Computed values

Task: estimate the r²SCAN result for an In atom (bonded to 6 O; 3.88 Å from the defect) at an O vacancy holding two H (charge +2; as one H on metal and a hydroxyl; the missing O was bonded to 2 Ga and 1 Zn; nearest metals Ga at 1.8 Å, Zn at 1.9 Å, Ga at 2.8 Å, Ga at 3.2 Å and In at 3.5 Å) in amorphous In-Ga-Zn oxide (In:Ga:Zn = 10:1:1) (remark: not checked against measurements; a learned potential made the glass; without the cell's charged background, about 0.2 eV higher per unit of positive charge; with the core hole its sign may differ).
Answer: initial-state In 1s core-level binding energy shift relative to the In average in the defect-free film -0.10 eV and defect-induced initial-state shift in the In 1s binding energy of the same atom -0.03 eV